compound  space group  method  result  lab value
ZnZr$_6$N$_4$  Cmcm, No. 63  r2SCAN  bulk elastic modulus 194 GPa  -
CuAl$_3$As$_2$Se$_2$  P$\bar{4}$m2, No. 115  DD-r2SCANH with spin-orbit coupling  calculated bandgap energy 2.15 eV  -
MgIn$_4$Sn$_2$Te$_5$I$_4$  P3m1, No. 156  r2SCAN  density 5.12 g/cm^3; E$_{compound}$ − E$_{competing}$ phases 14 meV per atom; cohesive energy per atom 2.73 eV/atom  -
PbSn$_2$GeTe$_4$  R3m, No. 160  the study of doping limits (r2SCAN+rVV10, against HSE06's band edges)  p-type doping limit above the VBM -0.27 eV; n-type pinning energy below the CBM 0.62 eV  -
cubic SrSnO3  Pm-3m  HSE06  calculated bandgap energy 3.14 eV  SrSnO3 (perovskite, Pnma): optical gap 4.06 eV
ThTiN$_2$  Cmcm, No. 63  r2SCAN  enthalpy of formation -1.62 eV/atom  -
Mg$_2$WMoN$_4$  Pmmn, No. 59  HSE06  calculated bandgap energy 1.36 eV  -
BaHfSe$_3$  Pnma, No. 62  r2SCAN+rVV10  net spin moment 0.00 μB per atom  -